Simulation summary

Within LDA, the (010) surface of KAsF6 (C2/m) (3.8 Å film) is found to have an ionization potential of 9.46 eV.
A substitutional beryllium impurity at the platinum site in orthorhombic platinum silicide (1-in-16 replacement) was studied in rev-vdW-DF2, where its density of states within about 0.4 eV of the Fermi level equals 0.254 states/eV per atom.
YCoIn5 (No. 123) was studied in PBEsol, where its density of states within about 0.4 eV of the Fermi level equals 0.406 states/eV per atom.
Within r2SCAN+rVV10, a (10-10)-oriented Ba2NiF6 surface (No. 164) (thickness t = 9.9 Å) is found to have an electron affinity of 0.79 eV.
Within BEEF-vdW, Sr6Au9Ag3Al10Cd2 (No. 1) (intermediate defect pair) is found to have a density of states within about 0.4 eV of the Fermi level of 0.477 states/eV per atom.
Within r2SCAN+SOC, Y3CuAl3Si2 (P-62m) is found to have a density of states within about 0.2 eV of the Fermi level of 0.413 states/eV per atom.
Within r2SCAN+D3(BJ), a (100)-oriented RbSr2BiO5 surface (No. 71) (thickness t = 4.2 Å) is found to have a surface energy of 0.79 J/m².
Within PBEsol, a substitutional chlorine impurity at the tellurium site (next to 3 Au, 1 Sb and 2 Sn) in AuSnSbTe3 (No. 11) (1-in-12 replacement) is found to have a lattice constant a of 8.473 Å, a lattice constant b of 4.261 Å, a lattice constant c of 9.606 Å, a mean distance from the doped site to its 6 nearest neighbours of 3.455 Å and a change in volume per atom of -0.880 %.
Within PET-OMat-S (machine-learned potential), neutral scandium on the manganese site in ScMnGe (No. 157) (relative to the pure elements, supercell of 27 atoms) is found to have a formation energy of 0.13 eV.
a (010)-oriented MnCo2 surface (No. 63) (thickness t = 6.3 Å) was studied in PBEsol, where its density of states within about 0.2 eV of the Fermi level equals 1.542 states/eV per atom, its spin polarisation near the Fermi level equals -23.34 % and its largest spin moment on one atom equals 1.136 μB.
The (110) surface of V4MoMn5 (P4/mmm) (8.1 Å film) was studied in HISS, where its density of states within about 0.2 eV of the Fermi level equals 0.414 states/eV per atom.
Within r2SCAN, Cd4FeOTeSe3 (No. 1) is found to have a density of 5.720 g/cm³, a mean distance to the nearest neighbour of 2.348 Å, a lattice constant a of 5.942 Å, a lattice constant b of 7.200 Å, a lattice constant c of 7.213 Å and a mean distance from Se to its 4 nearest neighbours of 2.617 Å.
a (100)-oriented TaMo surface (No. 12) (thickness t = 15.9 Å) was studied in HSE06 (remark: doubtful), where its density of states within about 0.2 eV of the Fermi level equals 0.476 states/eV per atom.
A substitutional iron impurity at the vanadium site (site 1 of 2) in V5MoSi2 (No. 115) (1-in-20 replacement) was studied in SevenNet-l3i5 (machine-learned potential), where its substitution energy equals -0.11 eV.
A neutral oxygen vacancy (site 4 of 4) in Ba2In2O5 (barium indate) (No. 25) (relative to the pure elements, supercell of 36 atoms) was studied in SevenNet-l3i5 (machine-learned potential), where its formation energy equals 2.56 eV.
Within PBEsol, a neutral silver vacancy (site 2 of 2) in NaAg2SbBr6 (No. 146) (relative to the pure elements, supercell of 30 atoms) is found to have a formation energy of 0.45 eV.
Within PET-OMat-S (machine-learned potential), Ti4HfGe3 (No. 140) is found to have a formation energy of -0.59 eV per atom.
Within PBEsol, MgLaCd (Cmcm) is found to have a density of states within about 0.4 eV of the Fermi level of 0.679 states/eV per atom.
Within BLYP, a substitutional barium impurity at the strontium site in SrYIr4 (No. 216) (1-in-4 replacement) is found to have a density of states within about 0.4 eV of the Fermi level of 0.775 states/eV per atom.
Within HSEsol, the (001) surface of ScCuSSe (C2/m) (11.7 Å film) (remark: doubtful: it includes the strain energy of another functional's geometry) is found to have a surface energy of 0.33 J/m².
Within r2SCAN, CaPdGe2 (No. 63) is found to have a density of states within about 0.4 eV of the Fermi level of 0.303 states/eV per atom.
Within PBEsol, TlO3Br (R3m) is found to have a volume of 17.4 Å³ per atom.
A neutral germanium vacancy in CaCoPdGe2 (No. 119) (periodic cell with 25 atoms) was studied in optPBE-vdW, where its density of states within about 0.4 eV of the Fermi level equals 0.705 states/eV per atom, its spin polarisation near the Fermi level equals -8.57 %, its net spin moment of the cell equals 1.073 μB and its largest spin moment on one atom equals 0.758 μB.
Within PET-MAD-S 1.6 (machine-learned potential), a (010)-oriented HgZnSe2 surface (No. 8) (thickness t = 6.2 Å) is found to have a surface energy of 0.34 J/m².